Within HISS, the (100) surface of Ge2Si5 in C2/m (15.7 Å film, hydrogen-capped) is found to have a calculated band gap E_g of 1.72 eV.
A Co_V center in V in No. 229 (site fraction 1/32) was studied in PET-OMat-S (machine-learned potential), where its substitution energy E_sub equals -0.83 eV.
A Cd_Hg center (site 1 of 2) in ordered Hg0.75Zn0.25Te in No. 121 (site fraction 1/12) was studied in MACE-MPA-0+D3(BJ) (machine-learned potential), where its substitution energy E_sub equals -0.52 eV.
Within r2SCAN+rVV10, a Cd_In center (site 1 of 4) in ordered In0.5Ga0.5P0.875As0.125 in No. 8 (site fraction 1/12) is found to have a substitution energy E_sub of 1.12 eV.
Within r2SCAN+SOC, CuAuLi8 in I41/a is found to have a density of states within about 0.4 eV of the Fermi energy of 0.338 states/eV per atom and a ΔE_mix vs. I4/m AuLi4 and I4/m CuLi4 of 0.412 meV per atom.
A (100) film of La2Pd2Ge (about 11 Å thick (on the ordered crystal's own axes), with Y for the outermost La) was studied in HSE06, where its work function Φ equals 3.12 eV.
The (100) surface plane of calcium magnesium germanide (CaMgGe) in No. 62 (7.4-Å-thick slab) was studied in optB86b-vdW, where its work function Φ equals 2.49 eV.
Within r2SCAN+rVV10, the (001) surface plane of scandium gallium aluminum oxide (ScGa2AlO6) in No. 15 (5.2-Å-thick slab) is found to have a CBM depth below vacuum of 4.02 eV.
Within HSE06, the (10-10) surface of ZrRuAl in P-62m (14.7 Å film) is found to have a work function Φ of 3.84 eV.
MnGe4Se5 in I4 was studied in HSE06, where its calculated band gap E_g equals 0.57 eV.
Within MACE-MPA-0 (machine-learned potential), the (001) surface plane of tin oxide (SnO2) in No. 62 (11.3-Å-thick slab) is found to have a surface formation energy of 0.65 J/m2.
Within LDA, a Ti_Y center in Y-Ir-Ga compound YIrGa in No. 62 (site fraction 1/8) (remark: doubtful: it includes the strain energy of another functional's geometry) is found to have a substitution energy E_sub of 1.06 eV.